When In2GaScAs4 (P3m1) is calculated with PBEsol, the density is 4.990 g/cm³, the mean distance to the nearest neighbour is 2.565 Å, the lattice constant a is 4.214 Å, the lattice constant c is 13.94 Å and the mean distance from the As site to its 4 nearest neighbours is 2.593 Å.

We ran PBEsol on CrTaC2 (P4/mmm) and found that its density is 10.68 g/cm³, its mean distance to the nearest neighbour is 2.145 Å, its lattice constant a is 3.052 Å, its lattice constant c is 4.291 Å and its mean distance from the Cr site to its 6 nearest neighbours is 2.154 Å.